First-principles data

When Cs2AcBiTe4 (No. 10) is calculated with DFT-PBEsol, the Debye temperature from elastic wave velocities is 142.4 K.
When a Mg-for-Zn substitution (Mg_Zn) in BaLaZn2Si2 (No. 164) (1-in-8 replacement) is calculated with hybrid DFT (HSE06), the DOS near EF (about ±0.4 eV) is 0.440 states/eV per atom.